Calculated properties

Calculations on a free-standing (100) slab, 5.01 nm thick, of Cu [Fm3̄m, #225] (28 atomic layers thick, [001] transport direction, T = 300 K) with RPBE on rescaled r2SCAN geometries (remark: not checked against measurements) yield a ballistic conductance per width of 68.5 G₀/nm, a ballistic conductance per cross-sectional area of 1.03 ×10¹⁵ S/m², a ratio to the bulk's ballistic conductance per area of 0.982 and a ratio to the bulk's conductivity (at the same constant relaxation time) of 0.965.
With RPBE on rescaled r2SCAN geometries, we obtain for a free-standing 1.07 nm thick (0001) film of Ru [P63/mmc] (5 atomic layers, with 7.9 Cl atoms/nm² adsorbed in an ordered layer on the top face, 300 K, current along [1-100]) (remark: not checked against measurements; the adsorbed atoms are so close that they probably repel and overlap) a ballistic conductance per width of 19.8 G₀/nm, a ballistic conductance per cross-sectional area of 1.43 ×10¹⁵ S/m², a ratio to the bulk's ballistic conductance per area of 1.03, a ratio to the bulk's conductivity (at the same constant relaxation time) of 0.761 and a ratio to the clean film's ballistic conductance (along the same crystal direction) of 0.832.
With RPBE on rescaled r2SCAN geometries, we obtain for a free-standing (111) slab, 1.76 nm thick, of Rh [Fm3̄m, #225] (8 layers of atoms, upper face decorated with ordered hydrogen adatoms (8 nm⁻²), J ∥ [12̄1], T = 300 K) (remark: not checked against measurements; functionals differ widely on its moments) a ballistic conductance per width of 37.8 G₀/nm, a ballistic conductance per cross-sectional area of 1.64 ×10¹⁵ S/m², a ratio to the bulk's ballistic conductance per area of 0.729 and a ratio to the bulk's conductivity (at the same constant relaxation time) of 0.555.
Calculations on a free-standing (100) slab, 1.29 nm thick, of NiAl intermetallic [Pm3̄m, #221] (9 atomic layers thick, Al-terminated top and bottom, top side covered with 6.1 ordered H adatoms per nm², current in the [010] direction at 300 K) with DFT-r2SCAN (remark: not checked against measurements) yield a ballistic conductance per width (Fermi level shifted by -0.2 eV) of 14.6 G₀/nm, a ballistic conductance per width (Fermi level shifted by -0.1 eV) of 14.1 G₀/nm, a ballistic conductance per width (Fermi level shifted by +0.1 eV) of 13.6 G₀/nm and a ballistic conductance per width (Fermi level shifted by +0.2 eV) of 13.5 G₀/nm.
With RPBE on rescaled r2SCAN geometries, we obtain for a free-standing (100) slab, 1.04 nm thick, of RuAl intermetallic [Pm3̄m, #221] (7 atomic layers thick, Al-terminated top and bottom, top side covered with 5.6 ordered N adatoms per nm², current in the [010] direction at 300 K) (remark: not checked against measurements) a ballistic conductance per width of 7.65 G₀/nm, a ballistic conductance per cross-sectional area of 0.560 ×10¹⁵ S/m², a ratio to the bulk's ballistic conductance per area of 0.452, a ratio to the bulk's conductivity (at the same constant relaxation time) of 0.472 and a ratio to the clean film's ballistic conductance (along the same crystal direction) of 0.748.
Calculations on a free-standing (101̄0) slab, 0.84 nm thick, of molybdenum phosphide MoP [P6̄m2, #187] (thickness: 6 atomic layers, non-equivalent faces, top termination: P, top-side adsorbate: F (ordered, 9.7 atoms/nm²), T = 300 K, J ∥ [0001]) with PBEsol + non-self-consistent spin-orbit coupling on rescaled r2SCAN geometries (remark: not checked against measurements) yield a ballistic conductance per width of 8.32 G₀/nm, a ballistic conductance per cross-sectional area of 0.772 ×10¹⁵ S/m², a ratio to the bulk's ballistic conductance per area of 1.02, a ratio to the bulk's conductivity (at the same constant relaxation time) of 0.561 and a ratio to the clean film's ballistic conductance (along the same crystal direction) of 0.963.
With PBEsol + non-self-consistent spin-orbit coupling on rescaled r2SCAN geometries, we obtain for a free-standing 1.24 nm thick (100) film of Au [Fm-3m] (6 atomic layers, 300 K, current along [011]) (remark: not checked against measurements) a ballistic conductance per width (Fermi level shifted by -0.2 eV) of 13.5 G₀/nm, a ballistic conductance per width (Fermi level shifted by -0.1 eV) of 13.5 G₀/nm, a ballistic conductance per width (Fermi level shifted by +0.1 eV) of 13.4 G₀/nm and a ballistic conductance per width (Fermi level shifted by +0.2 eV) of 13.9 G₀/nm.
With RPBE on rescaled r2SCAN geometries, we obtain for a free-standing (100) slab, 3.08 nm thick, of Ir [Fm3̄m, #225] (16 atomic layers thick, [011] transport direction, T = 300 K) (remark: not checked against measurements) a ballistic conductance per width (Fermi level shifted by -0.2 eV) of 63.8 G₀/nm, a ballistic conductance per width (Fermi level shifted by -0.1 eV) of 64.9 G₀/nm, a ballistic conductance per width (Fermi level shifted by +0.1 eV) of 68.3 G₀/nm and a ballistic conductance per width (Fermi level shifted by +0.2 eV) of 67.1 G₀/nm.